DFT results

According to PW6B95-D3(BJ)//ωB97X-D3(BJ), the gas-phase proton-transfer reaction SiHBr<sub>3</sub> + H<sub>2</sub> → SiH<sub>2</sub>Br<sub>2</sub> + HBr (remark: the same calculation in ωB97M-V missed its lab check on activation energies) has a ΔH‡ (298 K, singlet path, vs. separated reactants) of 217.9 kJ mol⁻¹.
At the harmonic transition-state theory on RPBE//rev-vdW-DF2 level, the decomposition of SiH<sub>3</sub>Cl* to SiH<sub>3</sub>* + Cl* over silicon-terminated NbSi<sub>2</sub>(10-12) with preadsorbed fluorine (16.3 atoms/nm²) (slab cell with a surface area of 1.53 nm²) (remark: the surface itself rearranges; an adsorbed state may be short-lived; it may split as it lands; the layer has a lower arrangement that the search missed; the barrier may be too high, as the path starts above the reactants' lowest state; the saddle has no imaginary mode on a rigid slab; the layer rearranges into a higher form than its reference, and a lower one may exist; may include a further rebuilding of the surface; the reactant is unbound in this method, so this means little) shows a log10 of the forward rate constant in s⁻¹ at 200 °C of -38.3, a log10 of the forward rate constant in s⁻¹ at 300 °C of -29.8 and a log10 of the forward rate constant in s⁻¹ at 400 °C of -23.9.
According to rev-vdW-DF2, CCCCC adsorbed on Al/Cu-terminated η2-CuAl(001) (axes b < c < a) (remark: this method missed its lab check) has a formation energy referenced to gas-phase CH<sub>4</sub> and H<sub>2</sub> of 9.35 eV.
At the PBEsol ΔSCF on r2SCAN geometries level, an O atom (bonded to 3 Hf at 1.98 to 2.13 Å; 3.4 Å from the defect's centre; 4.3 Å into the monoclinic HfO2(001) from the electrode's outer plane) at Nb on Hf's site (2.2 Å into the monoclinic HfO2(001) from the electrode's outer plane) in a stack of Ti<sub>3</sub>AlC(001)/m-HfO<sub>2</sub>(001)/Ti<sub>3</sub>AlC(001) MIM structure (remark: atoms' shifts narrowly missed their lab check; one small model of the interface; the stack's own moments are left out; the oxide's binding energies are probably too high) shows a Fermi-level-referenced O 1s binding energy (calibrated with one measured line) of 531.18 eV.